formula, space group, theory, elastic constant C44 [GPa], Poisson's ratio (Hill average), longitudinal speed of sound in a polycrystal [km/s], transverse speed of sound in a polycrystal [km/s], elastic Debye temperature [K]
Ti4FeCo3, "P4/mmm, #123", SevenNet-0 (machine-learned potential), 45.88, 0.398, 5.889, 2.423, 345.9
Zr2PdMn3Al2, "P3m1, #156", MACE-MPA-0 (machine-learned potential), 44.33, 0.312, 4.438, 2.321, 303.2